| Formula | Symmetry | System | Theory | Remark | Result |
|---|---|---|---|---|---|
| ordered Hf0.5Zr0.5O2 | Pc | vacancy-Sc pair (V_O–Sc_Hf), O site, 2 Hf + 1 Zr neighbours at a mean 2.11 Å, net moment 1 μB at charge 0 and 0 μB at charge -1, metastable form at charge -1 | HSE06 | such values missed their lab check | Franck–Condon relaxation energy in charge state 0 after a vertical transition from charge state -1 0.92 eV; Huang–Rhys factor S for relaxation in charge state 0 from the geometry of charge state -1 24; effective mode energy in charge state 0, one-dimensional 0/-1 configuration coordinate 31 meV; Franck–Condon relaxation energy in charge state -1 after a vertical transition from charge state 0 0.83 eV; Huang–Rhys factor S for relaxation in charge state -1 from the geometry of charge state 0 22; effective mode energy in charge state -1, one-dimensional 0/-1 configuration coordinate 30 meV |
| gas-phase protolysis TaH3Cp2 + CH3CH2OH → TaH3(CH3CH2O)Cp + CpH | - | - | transition-state theory with Eckart tunneling on ωB97M-V//ωB97X-D3(BJ) | this method missed its lab check on rates; part of the path wasn't followed, so the barrier may be higher | log10 of the fraction of collisions leading to reaction at 100 °C (high-pressure limit) -23.7; log10 of the fraction of collisions leading to reaction at 200 °C (high-pressure limit) -19.9; log10 of the fraction of collisions leading to reaction at 300 °C (high-pressure limit) -17.3; log10 of the fraction of collisions leading to reaction at 400 °C (high-pressure limit) -15.5 |
| splitting of surface-bound CH3CH2I into surface-bound CH3CHI and H on the molybdenum (110) surface already carrying 2.3 ethylcyclopentadienyl ligands per square nanometer | - | lateral cell area: 1.75 nm² | optB88-vdW//rev-vdW-DF2 | the same calculation in rev-vdW-DF2 missed its lab check on clean surfaces' barriers; any barrier to entering the layer is left out; a reactant or product has no intact minimum; further bonds break past the saddle | energy of the activated complex relative to the reactant in the gas phase 0.33 eV |
| transition state of the gas-phase oxidative addition RhCp + H2S → RhHCp(SH) | - | triplet channel | ωB97X-D3(BJ) | - | d(S–H) of the breaking bond 1.72 Å; MBO(S–H) for the breaking bond 0.42; forming Rh–S bond length 2.28 Å; forming-bond Rh-S Mayer BO 0.82; forming Rh–H bond length 1.62 Å; forming-bond Rh-H Mayer BO 0.55 |
| amorphous In-Ga-Zn oxide (In:Ga:Zn = 2:1:2) | - | O atom (bonded to 2 In and 2 Ga; 2.79 Å from the defect) at interstitial H (charge -1; as a hydroxyl; nearest metals In at 2.6 Å, In at 2.6 Å, Zn at 2.8 Å, In at 2.9 Å and Zn at 3.1 Å) | LAK on r2SCAN geometries | such values missed their lab check; a learned potential made the glass; it may ionize in a larger cell; metals trap two of the electrons, and in HSE06 such forms are almost never as stable as charge +1 | C_Q (e²qQ/h) of ¹⁷O 3.60 MHz |
| TiSi2 (titanium silicide) | Fddd | Sc in solid solution, chemical potentials bounded by the elemental phases or spontaneous vacancy formation, competing compounds not considered | r²SCAN | this method missed its lab check; this route is in doubt | equilibrium activation energy for diffusion by the Ti vacancy mechanism, relative to its most stable site (Ti-rich limit) 8.56 eV; activation energy for Ti-vacancy-mediated diffusion at equilibrium under Si-rich conditions, referenced to the most stable site 6.40 eV |
| wurtzite AlN | P63mc | Ti-S pair (Ti_Al–S_N), charge 0, spin 1, about C3v symmetry, nucleus: Al with 4 N at 1.84 to 1.91 Å, 3.19 Å from the atom with the most spin, mean of 6 alike | HSE06 | the isotropic part lacks core polarization | a_iso(²⁷Al) 2.48 MHz; axial part b of the aluminum-27 hyperfine interaction (A∥ = A_iso + 2b) 0.49 MHz |
| Ir(cod)(Cp)* → Ir(cyclo[CCH2CH2CHCHCH2CH2CH])(Cp)* + H* on Ir(100) | - | cod: 1,5-cyclooctadiene | harmonic transition-state theory on r2SCAN+rVV10//rev-vdW-DF2 | the same calculation in rev-vdW-DF2 missed its lab check on barriers | lg(k_fwd/s⁻¹) at 200 °C 5.7; lg(k_fwd/s⁻¹) at 300 °C 7.0; lg(k_fwd/s⁻¹) at 400 °C 7.9; log10 of the reactive sticking probability at 300 °C 0.0 |
| alpha-Al2O3 | - | Zn-Ca pair (Zn_Al–Ca_Al), charge -1, spin 1/2, about C1 symmetry, nucleus: Zn with 5 O at 1.90 to 2.25 Å, part of the defect, 2.33 Å from the atom with the most spin | DD-PBE0 on HSE06 geometries | - | C_Q(⁶⁷Zn) 20.6 MHz; spin-up minus spin-down electron count in the atom's Voronoi cell 0.004 electrons |
| LaAlO3 (amorphous) | - | one He atom, at one cell's bottleneck, in a ring of 2 Al, 2 La and 4 O atoms, centred 1.83 Å from the nearest atom of the undisturbed glass, closest contact He to O 2.09 Å | r2SCAN+rVV10 | a learned potential made the glass; the top is approximate, as no saddle converged | hop distance over the barrier 3.4 Å; largest net atomic displacement in the glass network on barrier crossing 0.4 Å; E_m of that single hop from its higher-energy site (coarser settings) 0.64 eV; energy barrier for that single jump from its lower-energy side at coarser settings 0.73 eV |
| a Ga dangling bond (backed by two Sb and one O) near the interface of Al2O3 on Ga-terminated GaSb(001) | - | 0.2 Å into the GaSb from interface 1, the upper cation-terminated (001) face of GaSb against Al2O3, total charge 0, reaction: Ga• + HF → Ga-F + H | HISS | one path at one site in one model; the released atom ends up bonded, not free; an end point may not be fully relaxed; the path dips below its start; the reactants have a lower arrangement; not checked against measurements | energy of the initial state with respect to the neutral dangling bond plus free HF 0.00 eV |
| the reaction AlCl3* → AlCl2* + Cl* on Al-terminated RuAl(100) precovered with 14.9 Al per nm² | - | 1.07 nm² cell | RPBE//rev-vdW-DF2 | the layer is metastable; the clean surface's value is doubtful | difference in gas-referenced transition-state energy between the covered and clean surfaces (covered − clean) 0.65 eV |
| amorphous GaZnO_x (Ga/Zn = 5/1) | - | O atom (bonded to 2 Ga and 1 Zn at 1.80 to 2.07 Å), quenched, defect-free, sample ID 4 | r²SCAN | such values missed their lab check; a learned potential made the glass | C_Q (e²qQ/h) of ¹⁷O -4.02 MHz; EFG asymmetry parameter η 0.88 |
| (2×1) Ge(100) with one hydrogen atom chemisorbed on each atom of the surface dimers | - | etch step (*Ge)2GeI2 → the surface without it + GeI2(g) (GeI2 leaving; once the site has reacted with 1 HI), 1.28 nm² slab model | HSE06-D3(BJ)//r2SCAN+rVV10 | r2SCAN+rVV10 missed its lab check on desorption | ΔE_rxn (to separated products) 2.89 eV; E_des of the gaseous product 1.15 eV |
| cleavage of Si2H6* into SiH3SiH2* + H* on a CoSi2(111) slab terminated by Si and pre-covered by 1.3 diisopropylacetamidinate per nm² | - | 1.49 nm² cell, iPr-amd: N,N'-diisopropylacetamidinate | harmonic transition-state theory on optB88-vdW//rev-vdW-DF2 | the same calculation in rev-vdW-DF2 missed its lab check on clean surfaces' barriers | lg(k_fwd/s⁻¹) at 200 °C 4.2; lg(k_fwd/s⁻¹) at 300 °C 5.5; lg(k_fwd/s⁻¹) at 400 °C 6.4; log10 of the backward rate constant in site⁻¹ s⁻¹ at 300 °C and unit coverages 1.1; common logarithm of the reaction probability per surface collision from the gas phase at 300 °C, layer blocking not included -5.9 |
| wurtzite GaN | - | F-Mn pair (F_i–Mn_Ga), charge -1, spin 2, about Cs symmetry, nucleus: Ga with 4 N at 1.89 to 1.96 Å, 3.22 Å from the atom with the most spin, mean of 2 alike | HSE06 | - | nuclear quadrupole coupling constant (NQCC) of gallium-69 -13.5 MHz; EFG asymmetry parameter η 0.46; spin-up minus spin-down electron count in the atom's Voronoi cell 0.007 electrons; integrated s spin density inside the atomic PAW sphere 0.002 electrons; l = 1 component of the spin population in the atom's PAW sphere 0.003 electrons; N_d↑ − N_d↓ in the atom's PAW sphere 0.002 electrons |
| GaN (P63mc) with Ti on 2.78% of the Ga sites (1.2×10²¹ cm⁻³) | - | periodic array of neutral dopants, at the undoped r2SCAN lattice, site symmetry m, no spin-orbit coupling | LAK on r2SCAN geometries | not checked against measurements; another form is close in energy, and other methods may prefer it; dopant states pin the Fermi level, so the carrier count is an estimate | magnetic moment per dopant atom 0.94 μ_B; site-projected magnetic moment of Ti 0.80 μ_B; spin moment on the atoms adjacent to Ti -0.04 μ_B |
| GeSe2 (amorphous) | - | one H2 molecule, most stable location in one simulation box, center-to-nearest-atom distance in undisturbed glass: 3.56 Å, shortest contact: H···Se 3.33 Å | r2SCAN on r2SCAN+rVV10 geometries | not checked against measurements; a learned potential made the glass | solution energy (relative to the free gas, negative if bound) -0.04 eV |
| Si(110) with a monolayer of F (one on each outermost Si atom) | - | etch step (*Si)(*SiF)SiF2 + H2O(g) → (*Si)SiF2(OH) + *SiHF (H2O breaking the Si-Si chain bond; once the site has reacted with 1 F2), 1.25 nm² slab model | transition-state theory on HSE06-D3(BJ)//r2SCAN+rVV10 with a ωB97M-V cluster correction | r2SCAN+rVV10 missed its lab check on barriers | log10 of the elementary-step rate per free surface site in s⁻¹ from the gas at p = 1 Torr and T = 25 °C -19.4; log10 of the elementary-step rate per free surface site in s⁻¹ from the gas at p = 1 Torr and T = 250 °C -10.3; log10 of the elementary-step rate per free surface site in s⁻¹ from the gas at p = 1 Torr and T = 600 °C -5.4; log₁₀[k(25 °C)/s⁻¹] for reaction from the adsorbed complex -16.2; log₁₀[k(250 °C)/s⁻¹] for reaction from the adsorbed complex -4.2; log₁₀[k(600 °C)/s⁻¹] for reaction from the adsorbed complex 2.1 |
| Cu segregated to the Ir(111)/Ru(0001) coherent interface | - | occupying the Ir lattice site 1.1 Å from the boundary plane, 0.77 nm² of interface per impurity atom, 1:1 surface cell coincidence, in-plane misorientation 0°, Ru slab strained by 0.5% and 0.5% | r²SCAN | not checked against measurements; an idealized interface, with no sites tried inside the Ru | E_seg relative to a substitutional site in bulk Ir (negative if bound) 0.28 eV |
| B3 AlAs | - | Si-O pair (Si_Al–O_As), charge 0, atom: Al with 1 O at 1.89 Å and 3 As at 2.46 to 2.52 Å, 1.9 Å from the defect | r²SCAN | - | ground-state Bader charge of Al 2.10 e; change in Al Bader charge relative to the perfect crystal 0.11 e |
| In-Ga-Zn oxide (amorphous, 2:1:3 metal atomic ratio) | - | Zn atom (bonded to 4 O; 4.00 Å from the defect) at an O vacancy (charge 0; the missing O was bonded to 1 In and 2 Zn; nearest metals Zn at 1.2 Å, In at 1.8 Å, Zn at 2.5 Å, Zn at 3.3 Å and Zn at 3.3 Å) | r²SCAN | such values missed their lab check; a learned potential made the glass | C_Q(⁶⁷Zn) -9.9 MHz; EFG asymmetry parameter η 0.68 |
| In-Ga-Zn oxide (amorphous, 3:2:1 metal atomic ratio) | - | In atom (bonded to 6 O; 3.84 Å from the defect) at an O vacancy (charge +2; the missing O was bonded to 1 In and 2 Ga; nearest metals In at 2.2 Å, Ga at 2.4 Å, Ga at 3.2 Å, In at 3.7 Å and Ga at 3.8 Å) | LAK on r2SCAN geometries | such values missed their lab check, which had only other elements; a learned potential made the glass | ¹¹⁵In quadrupolar coupling constant C_Q -136 MHz |
| α-In2Se3-like In2Te3 homobilayer in AcBbA BcCaB registry (bottom layer tetrahedral side up, top layer tetrahedral side down) | - | stacking written from the bottom layer up, anion sites capitalized | LDA | not checked against measurements; a layer's own planes slip at some shifts, so it may keep its form only by symmetry | vdW gap d_vdW (atomic plane to atomic plane) 3.074 Å; change in electrostatic potential from the bottom vacuum to the top vacuum -51.9 mV; interlayer shear phonon frequency with the layers treated as rigid 12.4 cm⁻¹; out-of-plane rigid-layer mode frequency 20.0 cm⁻¹; interlayer electrostatic potential difference (top minus bottom, averaged over each layer's atoms) -55.0 mV |